First-principles data

DFT (r2SCAN) run on BaAgIn2Ge (Imm2, No. 44) finished: ω_p = 3.75 eV, root mean square (RMS) electron velocity on the Fermi surface = 7.33 ×10⁵ m/s, product of resistivity and mean free path = 27.2 ×10⁻¹⁶ Ω m², minimum plasma energy ħω_p = 2.76 eV, Drude plasma energy (maximum over directions) = 4.56 eV, product of resistivity and electron mean free path along the most favourable axis = 18.5 ×10⁻¹⁶ Ω m²
DFT (r2SCAN) run on Nb2MoCr (Imma) finished: ω_p = 5.98 eV, root mean square (RMS) electron velocity on the Fermi surface = 5.45 ×10⁵ m/s, product of resistivity and mean free path = 8.23 ×10⁻¹⁶ Ω m², minimum plasma energy ħω_p = 4.49 eV, Drude plasma energy (maximum over directions) = 6.87 eV, product of resistivity and electron mean free path along the most favourable axis = 6.41 ×10⁻¹⁶ Ω m²
DFT (r2SCAN) run on Pt3GeSi2 (P21/m, No. 11) finished: ω_p = 4.25 eV, root mean square (RMS) electron velocity on the Fermi surface = 6.33 ×10⁵ m/s, product of resistivity and mean free path = 18.5 ×10⁻¹⁶ Ω m², minimum plasma energy ħω_p = 3.24 eV, Drude plasma energy (maximum over directions) = 5.10 eV, product of resistivity and electron mean free path along the most favourable axis = 12.8 ×10⁻¹⁶ Ω m²
DFT (r2SCAN) run on TaVGe4 (C2/m, No. 12) finished: ω_p = 5.03 eV, root mean square (RMS) electron velocity on the Fermi surface = 6.79 ×10⁵ m/s, product of resistivity and mean free path = 14.0 ×10⁻¹⁶ Ω m², minimum plasma energy ħω_p = 3.99 eV, Drude plasma energy (maximum over directions) = 5.49 eV, product of resistivity and electron mean free path along the most favourable axis = 12.0 ×10⁻¹⁶ Ω m²
DFT (r2SCAN) run on CoNi7Si8 (P-1, No. 2) finished: ω_p = 3.87 eV, root mean square (RMS) electron velocity on the Fermi surface = 5.23 ×10⁵ m/s, product of resistivity and mean free path = 18.6 ×10⁻¹⁶ Ω m², minimum plasma energy ħω_p = 3.55 eV, Drude plasma energy (maximum over directions) = 4.30 eV, product of resistivity and electron mean free path along the most favourable axis = 16.6 ×10⁻¹⁶ Ω m²
DFT (r2SCAN) run on La2AgSn3 (Fmmm, No. 69) finished: ω_p = 2.40 eV, root mean square (RMS) electron velocity on the Fermi surface = 4.28 ×10⁵ m/s, product of resistivity and mean free path = 39.6 ×10⁻¹⁶ Ω m², minimum plasma energy ħω_p = 2.17 eV, Drude plasma energy (maximum over directions) = 2.70 eV, product of resistivity and electron mean free path along the most favourable axis = 34.5 ×10⁻¹⁶ Ω m²
DFT (r2SCAN) run on LaPd2In (P63/mmc) finished: ω_p = 4.76 eV, root mean square (RMS) electron velocity on the Fermi surface = 6.24 ×10⁵ m/s, product of resistivity and mean free path = 14.2 ×10⁻¹⁶ Ω m², minimum plasma energy ħω_p = 3.56 eV, Drude plasma energy (maximum over directions) = 5.26 eV, product of resistivity and electron mean free path along the most favourable axis = 11.9 ×10⁻¹⁶ Ω m²
DFT (r2SCAN) run on TaIr2 (C2/m, No. 12) finished: ω_p = 3.78 eV, root mean square (RMS) electron velocity on the Fermi surface = 3.68 ×10⁵ m/s, product of resistivity and mean free path = 14.3 ×10⁻¹⁶ Ω m², minimum plasma energy ħω_p = 3.00 eV, Drude plasma energy (maximum over directions) = 4.16 eV, product of resistivity and electron mean free path along the most favourable axis = 12.1 ×10⁻¹⁶ Ω m²
DFT (r2SCAN) run on Ba3Pd4Zn2 (C2/m, No. 12) finished: ω_p = 3.42 eV, root mean square (RMS) electron velocity on the Fermi surface = 4.74 ×10⁵ m/s, product of resistivity and mean free path = 21.4 ×10⁻¹⁶ Ω m², minimum plasma energy ħω_p = 2.45 eV, Drude plasma energy (maximum over directions) = 4.17 eV, product of resistivity and electron mean free path along the most favourable axis = 15.9 ×10⁻¹⁶ Ω m²
DFT (r2SCAN) run on Ba2Pd2Sn (Immm) finished: ω_p = 3.61 eV, root mean square (RMS) electron velocity on the Fermi surface = 5.11 ×10⁵ m/s, product of resistivity and mean free path = 21.2 ×10⁻¹⁶ Ω m², minimum plasma energy ħω_p = 1.55 eV, Drude plasma energy (maximum over directions) = 4.87 eV, product of resistivity and electron mean free path along the most favourable axis = 13.1 ×10⁻¹⁶ Ω m²
DFT (r2SCAN) run on Zr3Ti2Co4 (C2/m, No. 12) finished: ω_p = 2.49 eV, root mean square (RMS) electron velocity on the Fermi surface = 2.36 ×10⁵ m/s, product of resistivity and mean free path = 20.9 ×10⁻¹⁶ Ω m², minimum plasma energy ħω_p = 2.13 eV, Drude plasma energy (maximum over directions) = 2.82 eV, product of resistivity and electron mean free path along the most favourable axis = 17.6 ×10⁻¹⁶ Ω m²
DFT (r2SCAN) run on Rh5CuZn4 (P4/mmm, No. 123) finished: ω_p = 6.08 eV, root mean square (RMS) electron velocity on the Fermi surface = 4.88 ×10⁵ m/s, product of resistivity and mean free path = 7.70 ×10⁻¹⁶ Ω m², minimum plasma energy ħω_p = 5.02 eV, Drude plasma energy (maximum over directions) = 6.54 eV, product of resistivity and electron mean free path along the most favourable axis = 6.51 ×10⁻¹⁶ Ω m²
DFT (r2SCAN) run on SrRh3BAs (Cmcm, No. 63) finished: ω_p = 2.45 eV, root mean square (RMS) electron velocity on the Fermi surface = 3.47 ×10⁵ m/s, product of resistivity and mean free path = 29.4 ×10⁻¹⁶ Ω m², minimum plasma energy ħω_p = 2.27 eV, Drude plasma energy (maximum over directions) = 2.60 eV, product of resistivity and electron mean free path along the most favourable axis = 26.4 ×10⁻¹⁶ Ω m²
DFT (r2SCAN) run on V9Fe3Ga4 (Pm, No. 6) finished: ω_p = 1.73 eV, root mean square (RMS) electron velocity on the Fermi surface = 1.56 ×10⁵ m/s, product of resistivity and mean free path = 29.5 ×10⁻¹⁶ Ω m², minimum plasma energy ħω_p = 1.56 eV, Drude plasma energy (maximum over directions) = 1.96 eV, product of resistivity and electron mean free path along the most favourable axis = 24.8 ×10⁻¹⁶ Ω m²
DFT (r2SCAN) run on MgZn2Ga (Cmcm, No. 63) finished: ω_p = 5.87 eV, root mean square (RMS) electron velocity on the Fermi surface = 11.1 ×10⁵ m/s, product of resistivity and mean free path = 16.6 ×10⁻¹⁶ Ω m², minimum plasma energy ħω_p = 4.87 eV, Drude plasma energy (maximum over directions) = 7.08 eV, product of resistivity and electron mean free path along the most favourable axis = 11.8 ×10⁻¹⁶ Ω m²
DFT (r2SCAN) run on Zr4Ir (I4/m, No. 87) finished: ω_p = 4.09 eV, root mean square (RMS) electron velocity on the Fermi surface = 3.66 ×10⁵ m/s, product of resistivity and mean free path = 11.6 ×10⁻¹⁶ Ω m², minimum plasma energy ħω_p = 3.56 eV, Drude plasma energy (maximum over directions) = 4.99 eV, product of resistivity and electron mean free path along the most favourable axis = 7.85 ×10⁻¹⁶ Ω m²
DFT (r2SCAN) run on Cu2AuSiS4 (I-42m, No. 121) finished: ω_p = 2.25 eV, root mean square (RMS) electron velocity on the Fermi surface = 2.14 ×10⁵ m/s, product of resistivity and mean free path = 22.5 ×10⁻¹⁶ Ω m², minimum plasma energy ħω_p = 1.90 eV, Drude plasma energy (maximum over directions) = 2.41 eV, product of resistivity and electron mean free path along the most favourable axis = 19.4 ×10⁻¹⁶ Ω m²
DFT (r2SCAN) run on Hf3Mn2Ga (P4/mmm, No. 123) finished: ω_p = 3.40 eV, root mean square (RMS) electron velocity on the Fermi surface = 3.89 ×10⁵ m/s, product of resistivity and mean free path = 19.2 ×10⁻¹⁶ Ω m², minimum plasma energy ħω_p = 2.18 eV, Drude plasma energy (maximum over directions) = 3.87 eV, product of resistivity and electron mean free path along the most favourable axis = 14.9 ×10⁻¹⁶ Ω m²
DFT (r2SCAN) run on MnGa4 (Im-3m, No. 229) finished: ω_p = 4.16 eV, root mean square (RMS) electron velocity on the Fermi surface = 7.20 ×10⁵ m/s, product of resistivity and mean free path = 20.6 ×10⁻¹⁶ Ω m²
DFT (r2SCAN) run on La6In5Sn (Immm, No. 71) finished: ω_p = 2.73 eV, root mean square (RMS) electron velocity on the Fermi surface = 4.71 ×10⁵ m/s, product of resistivity and mean free path = 36.8 ×10⁻¹⁶ Ω m², minimum plasma energy ħω_p = 2.50 eV, Drude plasma energy (maximum over directions) = 2.98 eV, product of resistivity and electron mean free path along the most favourable axis = 30.3 ×10⁻¹⁶ Ω m²
DFT (r2SCAN) run on Ni3Cu4Zn2 (C2/m, No. 12) finished: ω_p = 6.00 eV, root mean square (RMS) electron velocity on the Fermi surface = 5.63 ×10⁵ m/s, product of resistivity and mean free path = 8.09 ×10⁻¹⁶ Ω m², minimum plasma energy ħω_p = 5.89 eV, Drude plasma energy (maximum over directions) = 6.12 eV, product of resistivity and electron mean free path along the most favourable axis = 7.49 ×10⁻¹⁶ Ω m²
r²SCAN+U run on MnIn2SbO8 (Cmmm, No. 65) finished: ω_p = 0.48 eV, root mean square (RMS) electron velocity on the Fermi surface = 0.92 ×10⁵ m/s, product of resistivity and mean free path = 206 ×10⁻¹⁶ Ω m², minimum plasma energy ħω_p = 0.38 eV, Drude plasma energy (maximum over directions) = 0.57 eV, product of resistivity and electron mean free path along the most favourable axis = 156 ×10⁻¹⁶ Ω m²
DFT (r2SCAN) run on Ba3Au2Al2 (Immm, No. 71) finished: ω_p = 2.96 eV, root mean square (RMS) electron velocity on the Fermi surface = 4.24 ×10⁵ m/s, product of resistivity and mean free path = 25.4 ×10⁻¹⁶ Ω m², minimum plasma energy ħω_p = 2.01 eV, Drude plasma energy (maximum over directions) = 4.01 eV, product of resistivity and electron mean free path along the most favourable axis = 15.4 ×10⁻¹⁶ Ω m²
DFT (r2SCAN) run on CoSe5 (P2/m, No. 10) finished: ω_p = 3.14 eV, root mean square (RMS) electron velocity on the Fermi surface = 3.95 ×10⁵ m/s, product of resistivity and mean free path = 21.3 ×10⁻¹⁶ Ω m², minimum plasma energy ħω_p = 1.52 eV, Drude plasma energy (maximum over directions) = 3.90 eV, product of resistivity and electron mean free path along the most favourable axis = 14.3 ×10⁻¹⁶ Ω m²